wurtzite zinc monoxide (P6₃mc), defect pair of O-site F and O-site N (F_O–N_O), charge +1, spin 1/2, about Cs symmetry, nucleus: Zn with 1 N at 1.94 Å and 3 O at 1.98 to 1.99 Å, 1.94 Å from the atom with the most spin; DFT-HSE06; quadrupole coupling eQVzz/h of ⁶⁷Zn -13.9 MHz; field-gradient asymmetry η 0.44; net spin on the atom (in its Voronoi cell) 0.012 electrons; net s spin on the atom (in its PAW sphere) -0.006 electrons; net p spin on the atom (in its PAW sphere) -0.006 electrons; net d spin on the atom (in its PAW sphere) 0.021 electrons